DFT results

La<sub>2</sub>Rh<sub>3</sub>Si<sub>5</sub> (space group Ibam), r2SCAN-optimized geometry with lattice parameters c < a < b / DFT (PBEsol) / ballistic conductance per area (across the (111) plane): 0.335 ×10¹⁵ S/m²
methylated amorphous SiO2 (a model of SiOCH), with 2.8 Si-CH3 and 1.4 OH per nm², reaction RuCpEt(CO)2 → Ru(C5H5)Et(CO)* + CO (RuCpEt(CO)2 = dicarbonyl(cyclopentadienyl)(ethyl)ruthenium) at a full inhibitor layer of (dimethylamino)trimethylsilane (bound by SiMe3(NMe2) + H* → SiC3H9* + C2H7N; 0.7 per nm²), 1.45 nm² cell / r²SCAN+rVV10 (remark: an unconfirmed saddle; one patch of a glass that a learned potential made; the slab may have a lower form) / reacting Ru-O distance at the transition state: 3.14 Å / reacting Ru-C distance at the transition state: 2.99 Å